DFT results

Ag6RhF12 (R-3)
functional: r2SCAN
shear modulus μ: 13 GPa
Young modulus: 35 GPa

hexagonal scandium hafnium antimonide (Sc3Hf2Sb3) (P63/mcm)
functional: r2SCAN+rVV10
shear modulus μ: 53 GPa
Young modulus: 134 GPa

Lu3SbO7 (Cmcm)
functional: r2SCAN
shear modulus μ: 99 GPa
Young modulus: 251 GPa

orthorhombic LiBS3 (Pnma)
functional: r2SCAN+rVV10
shear modulus μ: 42 GPa
Young modulus: 99 GPa

Sr2Pt8P (Amm2)
functional: r2SCAN
shear modulus μ: 62 GPa
Young modulus: 163 GPa

orthorhombic Cu2FeGeS4 (Pmn21)
functional: r2SCAN
shear modulus μ: 33 GPa
Young modulus: 88 GPa

Sr7Bi3O2 (I4/mmm)
functional: r2SCAN
shear modulus μ: 20 GPa
Young modulus: 51 GPa

rhombohedral intermetallic Ti3Co4Ga (R-3m)
functional: r2SCAN
shear modulus μ: 103 GPa
Young modulus: 257 GPa

orthorhombic calcium hafnium oxide (CaHfO3) (Cmcm)
functional: r2SCAN
shear modulus μ: 78 GPa
Young modulus: 199 GPa

hexagonal barium tantalum selenide (BaTaSe3) (P63/mmc)
functional: r2SCAN
shear modulus μ: 10 GPa
Young modulus: 29 GPa

monoclinic intermetallic Sc2Zr2Co2In5 (P2/m)
functional: r2SCAN
shear modulus μ: 48 GPa
Young modulus: 121 GPa

orthorhombic CdAsP (Pna21)
functional: r2SCAN
shear modulus μ: 26 GPa
Young modulus: 67 GPa

NiAs-type MnSb (P63/mmc)
functional: r2SCAN
shear modulus μ: 34 GPa
Young modulus: 84 GPa

tetragonal ordered ScIn0.75Al0.25 (P4/mmm)
functional: LDA
shear modulus μ: 40 GPa
Young modulus: 103 GPa

hexagonal scandium aluminum nitride (Sc4AlN3) (P63/mmc)
functional: r2SCAN
shear modulus μ: 111 GPa
Young modulus: 267 GPa

cubic scandium zirconium nitride (ScZr3N) (Pm-3m)
functional: r2SCAN
shear modulus μ: 64 GPa
Young modulus: 165 GPa

La3Mg7Ir4 (C2/m)
functional: r2SCAN
shear modulus μ: 30 GPa
Young modulus: 79 GPa

NiRh2 (Pnma)
functional: r2SCAN
shear modulus μ: 119 GPa
Young modulus: 305 GPa

monoclinic zinc cobalt iron oxide (Zn3CoFe8O16) (Cm)
functional: r2SCAN+U
shear modulus μ: 73 GPa
Young modulus: 194 GPa

rhombohedral magnesium ruthenium oxide (Mg3RuO6) (R-3)
functional: r2SCAN
shear modulus μ: 63 GPa
Young modulus: 165 GPa

orthorhombic hafnium niobium carbide (Hf2NbC3) (Immm)
functional: r2SCAN
shear modulus μ: 208 GPa
Young modulus: 496 GPa

tetragonal niobium nitride (Nb4N5) (I4/m)
functional: r2SCAN
shear modulus μ: 172 GPa
Young modulus: 431 GPa

orthorhombic intermetallic LiSr3Al (Cmcm)
functional: r2SCAN+rVV10
shear modulus μ: 14 GPa
Young modulus: 33 GPa

orthorhombic strontium cadmium tin selenide (SrCdSnSe4) (Ama2)
functional: r2SCAN+rVV10
shear modulus μ: 18 GPa
Young modulus: 46 GPa

monoclinic intermetallic Ba3Au8 (C2/m)
functional: r2SCAN
shear modulus μ: 17 GPa
Young modulus: 47 GPa

AgAlBr4 (P-42c)
functional: r2SCAN
shear modulus μ: 3 GPa
Young modulus: 8 GPa

NaMg4Ag5 (P4/mmm)
functional: r2SCAN
shear modulus μ: 22 GPa
Young modulus: 57 GPa

orthorhombic intermetallic Au2ZnAl2 (Pmmn)
functional: r2SCAN
shear modulus μ: 38 GPa
Young modulus: 102 GPa

orthorhombic Sc4As3S (Cmmm)
functional: r2SCAN
shear modulus μ: 66 GPa
Young modulus: 160 GPa

ZrMo7 (P4/mmm)
functional: r2SCAN
shear modulus μ: 102 GPa
Young modulus: 269 GPa

monoclinic CaTiGeO5 (C2/c)
functional: r2SCAN
shear modulus μ: 37 GPa
Young modulus: 101 GPa

orthorhombic hafnium zinc oxide (Hf3ZnO) (Cmcm)
functional: r2SCAN
shear modulus μ: 88 GPa
Young modulus: 224 GPa